## Sr2Ca2P2O in I4/mmm, (101) surface, ending in Sr over P, from the bulk band edges
hybrid DFT (HSE06) results
EA: 1.01 eV

## C12H24Br2FeN24O6(1-10) surface in P-1, No. 2, terminated by H (out of 3 H) over BrO, 2 H (out of 3 H) and H, from the bulk band edges
r²SCAN+rVV10 results
EA: 4.35 eV